Computed values

Crystal & System & Theory & ¹⁴N principal hyperfine coupling constant (smallest in magnitude) [MHz] & ¹⁴N principal hyperfine coupling constant (middle by magnitude) [MHz] & Principal ¹⁴N hyperfine coupling constant of largest magnitude [MHz] & Core spin-polarisation contribution to the ¹⁴N Fermi contact term [MHz] \\
\hline
wurtzite AlN & vacancy–Ga complex ($\mathrm{V_{Al}}$–$\mathrm{Ga_{Al}}$), charge -2, spin 1/2, about Cs symmetry, nucleus: N with 4 Al at 1.89 to 1.90 Å, 2.89 Å from the atom with the most spin, mean of 2 alike & HSE06 & 1.82 & 1.83 & 8.00 & -1.88 \\